When Hf8In in I4/mmm is calculated with MACE-MPA-0 (machine-learned potential), the ΔEf is -0.04 eV atom⁻¹.
When Ca₃STe₂ in P-3m1 is calculated with LDA, the ΔEf is -1.92 eV atom⁻¹.